Computed values

At the TPSS level, trigonal BaH₂CdO₂Cl₂ in P3m1 shows a hole effective mass m_h* harmonically averaged over directions of 2.926 m₀.